Simulation summary

GeO2(100) surface in Pna2_1, orthorhombic, 5.2 Å thick film | WC | CBM depth below vacuum 4.45 eV